{"formula": "InAlAs2", "sg": "P3m1", "case": "-3% biaxial strain in the (11-20) plane", "xc": "PET-OMAD-S (machine-learned potential)", "remark": "without LO-TO splitting", "highest-frequency Γ mode without LO–TO splitting [cm-1]": 356}